SCAN run on SrPbO3 [I4/mcm, No. 140] finished: hole effective mass mh* harmonically averaged over directions = 0.568 m0
r²SCAN run on RbLiGeF6 [P312, No. 149] (remark: doubtful) finished: hole effective mass mh* harmonically averaged over directions = 8.222 m0
optB88-vdW run on KH2I [Pmmn, No. 59] finished: hole effective mass mh* harmonically averaged over directions = 1.390 m0
r2SCAN+D3(BJ) run on ZrTe2S6 [C2/m, No. 12] (remark: doubtful) finished: hole effective mass mh* harmonically averaged over directions = 0.383 m0
PBEsol run on half-Heusler ZrIrSb finished: hole effective mass mh* harmonically averaged over directions = 0.359 m0, Hill shear modulus = 74.72 GPa, VRH Young's modulus = 194.7 GPa, C11 = 257.9 GPa, C12 = 117.7 GPa
HISS run on Mg4STe2Se [Pm, No. 6] (remark: doubtful) finished: hole effective mass mh* harmonically averaged over directions = 0.458 m0
r2SCAN+D3(BJ) run on In3GaSe3S [R3m, No. 160] finished: hole effective mass mh* harmonically averaged over directions = 0.270 m0
r²SCAN run on PbHg2ZnS4 [I-42m, No. 121] finished: hole effective mass mh* harmonically averaged over directions = 0.715 m0
r2SCAN+rVV10 run on BaCdO2 [P3121, No. 152] (remark: doubtful) finished: hole effective mass mh* harmonically averaged over directions = 3.943 m0
optB88-vdW+U run on ZnIn2Se4 [P-42m, No. 111] finished: hole effective mass mh* harmonically averaged over directions = 0.253 m0, Hill shear modulus = 19.33 GPa, VRH Young's modulus = 49.52 GPa, C11 = 52.68 GPa, C12 = 30.02 GPa
LDA run on AgCd2AlSe4 [I-42m] finished: hole effective mass mh* harmonically averaged over directions = 0.259 m0
HSE06 run on Ag2ZnTiS3Te [Cm, No. 8] (remark: doubtful) finished: hole effective mass mh* harmonically averaged over directions = 1.074 m0
r2SCAN+D3(BJ)-ATM run on Cu2InAlS4 [I-42m] finished: hole effective mass mh* harmonically averaged over directions = 0.532 m0
PBEsol run on MgTiRhIn [F-43m, No. 216] finished: hole effective mass mh* harmonically averaged over directions = 0.936 m0, Hill shear modulus = 39.17 GPa, VRH Young's modulus = 106.8 GPa, C11 = 151.6 GPa, C12 = 120.3 GPa
PBEsol run on Na2HgBr2I2 [P1, No. 1] finished: hole effective mass mh* harmonically averaged over directions = 1.028 m0, Hill shear modulus = 1.50 GPa, VRH Young's modulus = 4.19 GPa, VRH Poisson's ratio = 0.393, polycrystalline longitudinal elastic wave velocity vl = 1.448 km/s
PBEsol run on Ga3Al4As7 [R3m, No. 160] finished: hole effective mass mh* harmonically averaged over directions = 0.170 m0, Hill shear modulus = 41.04 GPa, VRH Young's modulus = 103.2 GPa, C11 = 133.5 GPa, C12 = 43.88 GPa
WC run on InAlO3 [R3m] (remark: doubtful) finished: hole effective mass mh* harmonically averaged over directions = 1.492 m0
PBEsol run on ZnSiN2 [R-3m] finished: hole effective mass mh* harmonically averaged over directions = 0.667 m0, Hill shear modulus = 126.8 GPa, VRH Young's modulus = 325.6 GPa, C11 = 543.8 GPa, C12 = 132.1 GPa
PBEsol run on KAg2PSe4 [I-42m] (remark: doubtful: the gap is so narrow that the bands may be inverted) finished: hole effective mass mh* harmonically averaged over directions = 0.452 m0
WC run on YIn2AlN4 [Cmmm, No. 65] (remark: doubtful) finished: hole effective mass mh* harmonically averaged over directions = 0.443 m0
r²SCAN run on Mg2KInS4 [I-42m, No. 121] (remark: doubtful) finished: hole effective mass mh* harmonically averaged over directions = 1.202 m0
PBEsol run on Pb4SSe2Te [P4mm] finished: hole effective mass mh* harmonically averaged over directions = 0.176 m0
r²SCAN run on TlIn4Cl2Br3 [C2/m, No. 12] (remark: doubtful) finished: hole effective mass mh* harmonically averaged over directions = 0.349 m0
r2SCAN+D3(BJ) run on Sn2GeS2Se4 [P3m1, No. 156] (remark: doubtful: the gap is so narrow that the bands may be inverted) finished: hole effective mass mh* harmonically averaged over directions = 0.582 m0